DFT results

Compound; Symmetry; Case; Theory; Result
InAg6Ba2; P-3m1; -; DFT (r2SCAN); "unscreened plasma energy of free electrons 4.15 eV; lowest plasmon 7.93 eV; plasmonic quality −ε1/ε2 at 633 nm 0.66; sunlight absorbed by an opaque piece 33 %; daylight through a 10 nm film 34 %; width of hyperbolic range 0.00 eV"
BeKCl3; C2/m; -; r²SCAN+rVV10; "energy above hull 0.0 meV/atom; cohesive energy 3.74 eV/atom; density 2.19 g/cm³"
Zn4Pd3Co; P4/mmm; -; DFT (r2SCAN); resistivity times mean free path along worst axis 27.0 ×10⁻¹⁶ Ω m²
VTaS4; P2/m; -; r²SCAN+rVV10; "states at the Fermi level per eV per atom of its element (Ta 5d) 0.31; states at the Fermi level per eV per atom of its element (V 3d) 0.88; states at the Fermi level per eV per atom of its element (S 3p) 0.14"
Mo5P4; I4/m; -; DFT (r2SCAN); "absorption of a small sphere in water (400 to 700 nm) 9.4 μm²/μm³; absorption of a small sphere in water (700 to 1350 nm) 4.1 μm²/μm³"
Rb3La2NpSe6; C2/m; -; r²SCAN+rVV10; formation energy -1.99 eV per atom
PdSr2P3; P21/c; -; DFT (r2SCAN); resistivity times mean free path along worst axis 89.4 ×10⁻¹⁶ Ω m²
Sn2Ga2Ag3; P-1; -; DFT (r2SCAN); "unscreened plasma energy of free electrons 6.61 eV; least unscreened plasma energy over polarisations 5.10 eV; lowest plasmon 11.19 eV; plasmonic quality −ε1/ε2 at 633 nm 1.3; sunlight absorbed by an opaque piece 24 %; daylight through a 10 nm film 22 %"
ZnRhTi2; P4/mmm; -; DFT (r2SCAN); "interband ε2 (0.5 eV) 60; interband ε2 (0.75 eV) 40; interband ε2 (1 eV) 30; interband ε2 (1.25 eV) 27; interband ε2 (1.5 eV) 26; interband ε2 (2 eV) 19"
GaInMg6; P4/mmm; -; DFT (r2SCAN); resistivity times mean free path along worst axis 10.6 ×10⁻¹⁶ Ω m²
Ra2YUO6; I4/m; -; r²SCAN+U; "field gradient Vzz (Ra) -9.15 ×10²¹ V/m²; field gradient's asymmetry (Ra) 0.00; field gradient Vzz (Y) 0.046 ×10²¹ V/m²; field gradient's asymmetry (Y) 0.02"
ReK2Cl5F; I4mm; -; r²SCAN+rVV10; "mean Bader charge (K) 0.89 e; mean Bader charge (Re) 1.94 e; mean Bader charge (Cl) -0.60 e; mean Bader charge (F) -0.70 e"
PtMo3V4; P4/mmm; -; DFT (r2SCAN); "interband ε2 (0.5 eV) 104; interband ε2 (0.75 eV) 128; interband ε2 (1 eV) 80; interband ε2 (1.25 eV) 50; interband ε2 (1.5 eV) 43; interband ε2 (2 eV) 29"
Y2Al3Ge; Pmm2; -; DFT (r2SCAN); "elastic constant (C44) 61.2 GPa; elastic constant (C55) 61.2 GPa; elastic constant (C66) 61.7 GPa"
Zn3AgLa; Cmcm; -; DFT (r2SCAN); "elastic constant (C11) 106 GPa; elastic constant (C12) 61.5 GPa; elastic constant (C13) 65.3 GPa; elastic constant (C22) 105 GPa; elastic constant (C23) 61.8 GPa; elastic constant (C33) 92.2 GPa"
AlAuK2Cl6; C2; -; r²SCAN+rVV10; formation energy -1.75 eV per atom
Zr2PtGe2; C2/m; -; DFT (r2SCAN); elastic constant (C46) 10.6 GPa
AgTe2S4; C2/m; -; r²SCAN+rVV10; "interband ε2 (0.5 eV) 2.7; interband ε2 (0.75 eV) 3.4; interband ε2 (1 eV) 4.0; interband ε2 (1.25 eV) 6.9; interband ε2 (1.5 eV) 8.9; interband ε2 (2 eV) 14"
Pd5GeSb; P4/mmm; 121Sb Mössbauer spectrum; DFT (r2SCAN); "isomer shift against InSb (Sb) 0.97 mm/s; quadrupole coupling (Sb) -1.13 mm/s; field gradient Vzz (Sb) 2.59 ×10²¹ V/m²; field gradient's asymmetry (Sb) 0.00"
KTmSiS4; P21; -; DFT (r2SCAN); "hole mass (along b) 1.1 m_e; hole mass (at 10° from [10−1]) 2.5 m_e; hole mass (at 8° from [101]) 8.4 m_e"
La2Al3Ge; P-6m2; -; DFT (r2SCAN); "interband ε2 (0.5 eV) 3.5; interband ε2 (0.75 eV) 7.9; interband ε2 (1 eV) 24; interband ε2 (1.25 eV) 26; interband ε2 (1.5 eV) 27; interband ε2 (2 eV) 19"
Zr4CuSi; P4/mcc; -; DFT (r2SCAN); "electrons per atom (filled shells, Zr 4d) 3.1; band centre from the Fermi level (filled shells, Zr 4d) -1.42 eV; electrons per atom (filled shells, Cu 3d) 9.6; band centre from the Fermi level (filled shells, Cu 3d) -3.47 eV; electrons per atom (filled shells, Si 3p) 3.0; band centre from the Fermi level (filled shells, Si 3p) -2.94 eV"
CrMgSr2N4; Pmmn; -; DFT (r2SCAN); "quadrupole coupling size (Mg) 5.66 MHz; highest NQR line (Mg) 1.69 MHz; field gradient Vzz (Cr) -3.74 ×10²¹ V/m²; field gradient's asymmetry (Cr) 0.03; quadrupole coupling size (Cr) 13.6 MHz; highest NQR line (Cr) 6.78 MHz"
CsBaTiF6; Imma; -; r²SCAN+U shifted to the HSE06 gap; "onset of direct absorption at 1 per μm 7.66 eV; theoretical onset above band gap 4.48 eV; onset of direct absorption at 10 per μm 8.00 eV; direct absorption at 589 nm 0.00 per μm; efficiency of an ideal solar cell 0.5 μm thick by direct absorption 0.2 %"